Simulation summary

When the first activated complex formed as H₃PO₄ splits the aluminum–nitrogen bond of AlF₂(H₂O)-NHAl(OH)₂(H₂O) (a cluster mimicking AlN) in aqueous solution (3 further explicit waters, etchant at 1 mol/L, a path on which the metal first binds the new group; at this point: Al-O forms) is calculated with ωB97M-V/SMD//B3LYP-D4, the WBI of the Al–N bond to the leaving group is 0.49, the IAO atomic charge at the Al centre is 1.55 e, the q_IAO(leaving N) is -1.04 e and the Wiberg bond index of the forming Al–O bond is 0.12.
When the first transition state in the aqueous cleavage of the Al-N bond of Al(NH2)2(NH3)-NHAl(NH2)2(NH3) (a cluster model of AlN) by HF with H3O⁺ (3 further explicit waters, etchant at 1 mol/L, its parts already together, a path on which the metal first binds the new group; at this point: Al-F forms) is calculated with ωB97M-V/SMD//B3LYP-D4, the WBI of the Al–N bond to the leaving group is 0.47, the IAO atomic charge at the Al centre is 1.46 e, the q_IAO(leaving N) is -1.00 e and the Wiberg bond index of the forming Al–F bond is 0.09.